DFT results

gaseous Pt(CO)3(PMe3)⁻, doublet, in loosely held pieces, anion of: tricarbonyl(trimethylphosphine)platinum by ωB97X-D3(BJ) → stockholder (Hirshfeld) charge on Pt 0.00 e, Pt Hirshfeld spin population 0.16